Simulation summary

| Compound | Space group | Case | Functional | Remark | Result |
|---|---|---|---|---|---|
| In2NP | R3m | C(N), substituted fraction x = 1/7 | PBE+D3 | doubtful: it includes the strain energy of another functional's geometry | ΔE_sub 1.79 eV |
| ScAlN2(11-20) surface | R-3m | t_film = 4.5 Å | DFT (PBEsol) | - | ionization energy 3.65 eV |